Simulation summary

HISS gives a (010)-oriented surface of monoclinic Pb6Se5Te [C2/m] (d_slab = 13.1 Å) a calculated band gap of 1.6 eV.